Simulation summary

1. BaPbF6 [R-3], (11-20) surface, 7.4 Å film: PET-MAD-S 1.6 (machine-learned potential) surface energy 0.3 J/m2